First-principles data

HSE predicts that V_O defect in the interface region of a-HfO2 on a-Al2O3 (0.1 Å into the amorphous Al2O3 from interface 1, at a site bonded to 1 Al + 2 Hf) (remark: one site in one model; a metastable level; a nearby site is lower; a lower state of another sort isn't counted; this method missed its lab check) has a (+1/0) charge transition level above the a-HfO2 VBM of 3.93 eV, an E_C − E_t (+1/0, a-HfO2) of 1.63 eV, a (+1/0) charge transition level above the a-Al2O3 VBM of 4.07 eV and an E_C − E_t (+1/0, a-Al2O3) of 1.36 eV.
ωB97X-D3(BJ) predicts that Cl + Nb(CH3)3Cl2 → HCl + Nb(CH2)(CH3)2Cl2 (abstraction, gas phase) has an internuclear separation of the reacting C–H bond in the first reactant of 1.10 Å, a MBO(C–H) for the reacting bond in the first reactant of 0.92, a Hirshfeld partial charge on the Nb atom of the first reactant of 0.79 e and a q(C) at the reaction center of reactant 1 (Hirshfeld) of -0.28 e.
harmonic transition-state theory on RPBE//rev-vdW-DF2 predicts that *MoO2Br2 → *MoO2Br + *Br on Mo(110) predosed with zinc to 14.3 atoms nm⁻² (1.12 nm² cell) (remark: may be too fast, as any rise to the separated fragments isn't counted) has a log10(k_f/s⁻¹) at 200 °C of 13.0, a log10(k_f/s⁻¹) at 300 °C of 12.9, a log10(k_f/s⁻¹) at 400 °C of 12.9 and a log10 of the reactive sticking coefficient at 300 °C of -5.4.
PBE0-D3(BJ)/SMD//B3LYP-D4 gives H3PO4-induced splitting of HfF3-OHf(OH)3 (HfO2 model cluster) at its Hf–O bond under aqueous conditions (3 further explicit waters, etchant at 1 mol/L, a path on which the metal first binds the new group) (remark: this method missed its lab check; in ωB97M-V/SMD it lies below a neighboring minimum, so is no barrier from that side; includes the metal's uptake of water; the metal may hold too few waters; forms with a further bridge, which can be much lower, were left out) a ΔG of TS1 for Hf-O bond formation at 25 °C with respect to the separate reactants of -93.8 kJ/mol.